At the DFT-r2SCAN level, CaAuGaO4 (C2/c) shows a ρ of 7.07 g/cm^3, an E_hull (compound itself excluded from the hull) of 74 meV atom⁻¹ and a cohesive energy Ec of 4.59 eV per atom.

According to DFT-r2SCAN, In2SnTe (Pmma) has a ρ of 5.35 g/cm^3, an E_hull (compound itself excluded from the hull) of 39 meV atom⁻¹, a cohesive energy Ec of 2.78 eV per atom and a D(EF) of 0.10 per eV per atom.

At the r²SCAN+rVV10 level, RbSbZn (P-6m2) shows a ρ of 4.58 g/cm^3, an E_hull (compound itself excluded from the hull) of 5 meV atom⁻¹ and a cohesive energy Ec of 2.26 eV per atom.

At the r²SCAN+rVV10 level, IrMo3Te5 (P1) shows a ρ of 7.44 g/cm^3, an E_hull (compound itself excluded from the hull) of 97 meV atom⁻¹, a cohesive energy Ec of 4.45 eV per atom and a D(EF) of 0.36 per eV per atom.

Experiment gives BeNaSb (Ni2In type, P63/mmc) a density of 3.71 g/cm³ (directly measured density). At the DFT-r2SCAN level, BeNaSb (P4/nmm) shows a ρ of 3.99 g/cm^3 and a cohesive energy Ec of 2.73 eV per atom.

At the DFT-r2SCAN level, Ca3AsP (Ibca) shows a ρ of 2.41 g/cm^3, an E_hull (compound itself excluded from the hull) of 23 meV atom⁻¹ and a cohesive energy Ec of 3.83 eV per atom.

At the r²SCAN+U level, C2CuMnO6 (P-1) shows a ρ of 4.02 g/cm^3 and an E_hull (compound itself excluded from the hull) of 4 meV atom⁻¹.

According to DFT-r2SCAN, ScW2N5 (C2/c) has a ρ of 8.41 g/cm^3, an E_hull (compound itself excluded from the hull) of 128 meV atom⁻¹ and a cohesive energy Ec of 6.26 eV per atom.